Ca2Na3O6Tc [C2/m, monoclinic]
functional: r²SCAN
magnetization: 0.15 T

CuNi14Pd [Amm2, orthorhombic]
functional: r²SCAN
magnetization: 0.68 T
electron spin polarisation at ε_F: -75 %

Ti4Co5Ni [P4/mmm]
functional: r²SCAN
magnetization: 0.31 T
electron spin polarisation at ε_F: 8 %

NaCr2AmO8 [I-4m2]
functional: r²SCAN
magnetization: 0.42 T

InLa5Pt2 [I4/mcm, tetragonal]
functional: r²SCAN
magnetization: 0.020 T
electron spin polarisation at ε_F: 3 %

F6K2LiZn [Fm-3m, cubic]
functional: r²SCAN
magnetization: 0.093 T
electron spin polarisation at ε_F: -100 %

Ni9Zn2Sn [P4/mmm]
functional: r²SCAN
magnetization: 0.28 T
electron spin polarisation at ε_F: -63 %

europium chlorapatite (ClEu5O12P3)
functional: r²SCAN
magnetization: 1.35 T

AmEuO6Sr2 [P21/c, monoclinic]
functional: r²SCAN
magnetization: 0.76 T

C2TiV [P63/mmc, hexagonal]
functional: r²SCAN
magnetization: 0.19 T
electron spin polarisation at ε_F: 37 %

Li2PuCl6 [P42/mnm]
functional: r²SCAN
magnetization: 0.21 T

AmF10Rb4 [C2/m, monoclinic]
functional: r²SCAN
magnetization: 0.20 T